{"formula": "4H-SiC", "case": "nearest-neighbor C_i–O_i pair, 4H polytype, charge 0, C1 symmetry, local vibrational mode: the highest of 6", "xc": "r²SCAN", "harmonic wavenumber [cm-1]": 1254, "harmonic wavenumber (¹³C in place of ¹²C at the defect's C) [cm-1]": 1221, "harmonic wavenumber (¹⁸O in place of ¹⁶O at the defect's O) [cm-1]": 1252, "harmonic wavenumber (¹³C in place of ¹²C at a C 1.52 Å from the defect's C) [cm-1]": 1245}
{"formula": "hydroxylated α-cristobalite SiO2(101) (single silanols, 4.9 OH/nm²)", "case": "band of the torsion of OH bonded to Si (mixed with the bend of OH bonded to Hf; 2 modes per cell) at the reacting site after the step Hf-O-H* + SiCl4 → Hf-O-SiCl3* + HCl (earlier: HfCl4 binds at O-H and loses Cl as HCl, then H2O replaces the grafted group's Cl with OH, releasing HCl (three times)), 1.6 nm² cell", "xc": "rev-vdW-DF2", "remark": "not checked against measurements; the product may have lower forms", "infrared intensity (per cell, field normal to the surface) [km/mol]": 9.7}
{"formula": "amorphous TiO2 with 4.1 OH per nm²", "case": "tetrakis(dimethylamido)titanium adsorbed on a full inhibitor layer of aniline (bound by aniline + OH* → C6H6N* + H2O; 2.7 per nm²), less one molecule per cell,, 1.46 nm² cell, gas at 10 Pa", "xc": "transition-state theory on r2SCAN+rVV10", "remark": "not checked against measurements; one patch of a glass that a learned potential made; with estimated vibrations", "log10 of the equilibrium fractional coverage by the intact molecule, ignoring reactions (250 °C)": -2.5}
{"formula": "m-phase ZrO2 (P21/c) with a cerium content of 6.25% of all cations", "case": "clamped to the polar phase's (001) plane at +1% biaxial strain, in its own lowest orientation, one quasi-random Zr30Ce2O64 cell", "xc": "r²SCAN", "remark": "not checked against measurements", "energy relative to the polar Pca21 film [meV per formula unit]": -32.7}
{"formula": "OH-terminated amorphous Al2O3 (7.2 OH nm⁻²)", "case": "inhibitor layer of hexanethiol (bound by HexSH + OH* → C6H13S* + H2O), 1.11 nm² cell", "xc": "rev-vdW-DF2//r2SCAN+rVV10", "remark": "r2SCAN+rVV10 missed its lab check on layers' densities and losses; one patch of a glass that a learned potential made; the slab has a lower form", "reaction energy per added molecule (from 0 to 0.9 per nm²) [eV]": -0.11, "reaction energy per added molecule (from 0.9 to 1.8 per nm²) [eV]": -0.02, "reaction energy per added molecule (from 1.8 to 2.7 per nm²) [eV]": -0.06, "reaction energy per added molecule (from 2.7 to 3.6 per nm²) [eV]": -0.06, "reaction energy per added molecule (from 3.6 to 4.5 per nm²) [eV]": -0.11, "reaction energy per added molecule (from 4.5 to 5.4 per nm²) [eV]": 0.83}
{"formula": "SiCl3F on Si-terminated TaSi2(10-12)", "xc": "detailed balance with unit sticking on rev-vdW-DF2", "remark": "this method missed its lab check on binding energies", "log10 of the desorption rate constant in s⁻¹ (200 °C)": 12.5, "log10 of the desorption rate constant in s⁻¹ (300 °C)": 13.0, "log10 of the desorption rate constant in s⁻¹ (400 °C)": 13.4}
{"formula": "one Ga atom on free-standing monolayer 1T-HfS2 with two S vacancies, one in each face and as close as they can be", "case": "where it lands, in a periodic sheet of 46 atoms", "xc": "r2SCAN+rVV10", "remark": "the spin state depends on the k-mesh", "highest filled level relative to the vacuum (on the atom's side) [eV]": -4.95, "lowest empty level relative to the vacuum (on the atom's side) [eV]": -4.84}
{"formula": "gaseous RhOF2", "case": "name: difluorooxorhodium", "xc": "binary-encounter-Bethe (BEB) theory on Hartree-Fock orbitals with an ωB97M-V threshold", "remark": "not checked against measurements; Hartree-Fock's electronic state may differ from DFT's", "total electron-impact ionization cross section at 12 eV [Å²]": 0.0153, "total electron-impact ionization cross section at 15 eV [Å²]": 0.188, "total electron-impact ionization cross section at 20 eV [Å²]": 1.03, "total electron-impact ionization cross section at 30 eV [Å²]": 3.22, "total electron-impact ionization cross section at 50 eV [Å²]": 5.57, "total electron-impact ionization cross section at 70 eV [Å²]": 6.55}
{"formula": "dissociative electron ionisation of an isolated MgBr(NH2) molecule into Mg(NH2)⁺, atomic bromine and 2 outgoing electrons", "xc": "PBE0-D3(BJ)//ωB97X-D3(BJ)", "remark": "not checked against measurements", "thermochemical threshold energy at 0 K [eV]": 11.34}
{"formula": "Al(N(CH3)2)2Cp adsorbed on Al-terminated θ-CuAl2(001)", "xc": "detailed balance with unit sticking on optB88-vdW//rev-vdW-DF2", "remark": "the same calculation in rev-vdW-DF2 missed its lab check on binding energies", "log10 of the desorption rate constant in s⁻¹ (200 °C)": -7.7, "log10 of the desorption rate constant in s⁻¹ (300 °C)": -2.8, "log10 of the desorption rate constant in s⁻¹ (400 °C)": 0.6}
{"formula": "an isolated pair of neutral Sr and Pb atoms", "case": "lowest electronic state found, spin-unrestricted", "xc": "scalar-relativistic r2SCAN", "expectation value of S² (0.8 Å apart)": 0.00, "expectation value of S² (0.9 Å apart)": 0.00, "expectation value of S² (1 Å apart)": 0.00, "expectation value of S² (1.1 Å apart)": 0.00, "expectation value of S² (1.2 Å apart)": 0.00, "expectation value of S² (1.3 Å apart)": 0.00}
{"formula": "dissociative electron ionisation of an isolated MoOF4 molecule into MoOF3⁺, atomic fluorine and 2 outgoing electrons", "xc": "CCSD(T)//ωB97X-D3(BJ)", "remark": "not checked against measurements; some of this molecule's thresholds have a large triples correction", "thermochemical threshold energy at 0 K [eV]": 13.48}
{"formula": "free-standing (100) slab of polar orthorhombic (Pca21) Hf0.5Zr0.5O2 with 6 cation layers", "case": "polar axis c, Hf and Zr in alternate planes, at +3% biaxial strain, bare", "xc": "one-shot HSE06 on r2SCAN+rVV10 orbitals and geometries", "remark": "this method missed its lab check; it may have no barrier to the lower form; only metastable; the k-mesh can miss a band edge", "ionisation energy (from the bulk band edge, polarization's positive face) [eV]": 8.89, "ionisation energy (from the bulk band edge, polarization's negative face) [eV]": 8.40}
{"formula": "ligand-exchange equilibrium [Si(OH)4] + C6H6O ⇌ [Si(C6H5O)(OH)3] + H2O in water", "case": "ligand, in any protonation state: phenolate", "xc": "r2SCAN-D4/SMD//B3LYP-D4 with no outer waters", "remark": "not checked against measurements, and ωB97M-V/SMD's mean absolute error on binding constants is 8.1 log units", "log10 of the equilibrium constant at 25 °C": -4.0}
{"formula": "a-InGaZnO4 (low density, 4.75 g/cc)", "case": "In atom (bonded to 4 O and 1 H; to 5 O without the defect; 1.98 Å from the defect) at an O vacancy holding two H (charge 0; as two H on metals; the missing O was bonded to 2 In and 1 Ga; nearest metals Ga at 1.7 Å, In at 2.0 Å, In at 2.4 Å, Ga at 3.3 Å and Zn at 3.8 Å)", "xc": "r²SCAN", "remark": "not checked against measurements; a learned potential made the glass; with the core hole its sign may differ", "initial-state In 1s binding-energy shift (relative to its element's mean in the defect-free film) [eV]": 0.27, "initial-state In 1s binding-energy shift (relative to the same atom without the defect) [eV]": 0.55}
{"formula": "OH-terminated amorphous Ta2O5 (4.7 OH nm⁻²)", "case": "reaction MoCl5 → MoCl4* + Cl* (with one of the surface's O pulled off it and onto the Mo in the product's settled form), 1.27 nm² cell, gas at 10 Pa", "xc": "transition-state theory on r2SCAN+rVV10", "remark": "this method missed its lab check on sticking probabilities; a higher saddle may lie on the way; an upper limit; includes a surface proton's move; no saddle was found; one patch of a glass that a learned potential made; other bonds change too; the slab has a lower form", "log10 of the net rate per site in s⁻¹, ignoring competing reactions (150 °C)": 4.2, "log10 of the net rate per site in s⁻¹, ignoring competing reactions (250 °C)": 4.1, "log10 of the net rate per site in s⁻¹, ignoring competing reactions (350 °C)": 4.1, "log10 of the net rate per site in s⁻¹, ignoring competing reactions (450 °C)": 4.0}
{"formula": "a-Si3N4 surface (4.3 NH2 nm⁻², 4.3 NH nm⁻²)", "case": "band of the rock of NH2 bonded to Si (the higher in wavenumber of 2 such; one mode per cell), 1.2 nm² cell", "xc": "GGA-PBEsol", "remark": "such values missed their lab check in r2SCAN+rVV10; one small patch, and a learned potential made the glass", "harmonic wavenumber [cm-1]": 929}
{"formula": "gas-phase reaction CH3C(O)OH + SiH(NH2)3 → H2 + Si(NH2)3(OC(O)(CH3))", "case": "second reactant: a molecular model of a hydride on nitride; surface modeled: silicon nitride", "xc": "transition-state theory with Eckart tunneling on ωB97M-V//ωB97X-D3(BJ)", "remark": "not checked against measurements", "log10 of the reaction probability per collision (100 °C, high-pressure limit)": -16.4, "log10 of the reaction probability per collision (200 °C, high-pressure limit)": -14.3, "log10 of the reaction probability per collision (300 °C, high-pressure limit)": -13.0, "log10 of the reaction probability per collision (400 °C, high-pressure limit)": -12.0}
{"formula": "cubic Al", "sg": "Fm-3m", "case": "unsupported nanowire of diameter 0.46 nm with its axis along [110], made, 3 atoms per repeat, 300 K, current along the wire", "xc": "RPBE on rescaled r2SCAN geometries", "remark": "not checked against measurements", "ballistic conductance (Fermi level shifted by -0.2 eV) [G₀]": 4.74, "ballistic conductance (Fermi level shifted by -0.1 eV) [G₀]": 4.99, "ballistic conductance (Fermi level shifted by +0.1 eV) [G₀]": 4.95, "ballistic conductance (Fermi level shifted by +0.2 eV) [G₀]": 3.91}
{"formula": "gaseous Fe(CO)4(SMe2)⁻", "case": "doublet, in loosely held pieces, anion of: tetracarbonyl(dimethyl sulfide)iron", "xc": "ωB97X-D3(BJ)", "Hirshfeld charge on the Fe atom [e]": -0.15, "Hirshfeld spin population on the Fe atom": 0.82}
{"formula": "cubic MgO", "sg": "Fm-3m", "case": "point defect Mn_Mg, charge +2, 3 unpaired electrons, no free-carrier scattering, 1e20 defects/cm³", "xc": "PBEsol (partly with r2SCAN force constants) + T-matrix and Boltzmann transport", "remark": "the same calculation in r2SCAN missed its lab check on dopants that give free carriers; the defect's scattering is probably a little low; leaves out scattering by the defect's spin or reorientation", "reduction of the lattice thermal conductivity at 300 K [%]": 18, "added thermal resistivity at 300 K [m K/kW]": 4.2}
{"formula": "clean GaN(0001) with N adatoms", "case": "reaction 2 N (adatoms) → N2(g) (desorption of a group V dimer) at two adatoms in neighbouring hollows (bare N and bare N), not counting the cost of moving one adatom there from the 2×2 pattern, 1.05 nm² cell", "xc": "transition-state theory on rev-vdW-DF2//r2SCAN+rVV10", "remark": "not checked against measurements; a spin crossing wasn't calculated; its electronic state is in doubt", "log10 of the rate constant of crossing the barrier in s⁻¹ (700 °C)": 1.9, "log10 of the rate constant of crossing the barrier in s⁻¹ (900 °C)": 3.9, "log10 of the rate constant of crossing the barrier in s⁻¹ (1100 °C)": 5.4}
{"formula": "gaseous Ir(CO)(NO)⁺", "case": "doublet, cation of: carbonyl(nitrosyl)iridium", "xc": "ωB97X-D3(BJ)", "Ir-C distance [Å]": 1.968, "Ir-N distance [Å]": 1.796, "C-Ir-N angle [degrees]": 135}
{"formula": "W in place of one Ir atom in the top plane of the Ir(111) surface", "xc": "RPBE on rescaled rev-vdW-DF2 geometries", "remark": "the same calculation in rev-vdW-DF2 missed its lab check on pure metals", "substitution energy (W taken from solid W, Ir returned to solid Ir) [eV]": -0.71, "segregation energy (from the like site 4.4 Å deep, negative if this site is favored) [eV]": 0.54}